Simulation summary

We ran PET-OMat-S (machine-learned potential) on the Mn-Fe-Pt-Co compound MnFePtCo (space group P4mm) (remark: doubtful: it relaxed to a cell whose proportions differ from the given one's by over 8%) and found that its atomic volume is 13.2 Å^3/atom.
We ran DFT-PBEsol on Sc$_{2}$AlN$_{3}$ (scandium aluminum nitride) (space group Immm) (applied [001]–[100] shear of +2.25%) and found that its calculated minimum direct band gap is 1.503 eV.